Simulation summary

WC predicts that elemental silver (Ag) [Fm-3m, No. 225] has a density of states within about 0.2 eV of the Fermi level of 0.264 states/eV per atom, a mean Fermi velocity of 14.18 10⁵ m/s, a shear modulus (Hill average) of 34.77 GPa, a Young's modulus (Hill average) of 95.16 GPa, an elastic constant C11 of 145.3 GPa and an elastic constant C12 of 108.3 GPa. In the lab, Ag (Fm-3m) shows a shear modulus of 28 GPa (fcc), a Young's modulus of 80 GPa (bulk), a C11 of 120 GPa (fcc, single crystal, 298 K) and a C12 of 92 GPa (fcc).